According to r²SCAN, Ag2RuF6 (space group C2/m) has a nearest-neighbour Ru–F distance of 1.89 Å and a nearest-neighbour Ag–F distance of 2.33 Å.